[TM] PbGe5 (space group P21/m) (remark: doubtful: it includes the strain energy of another functional's geometry): formation energy per atom = 0.17 eV atom⁻¹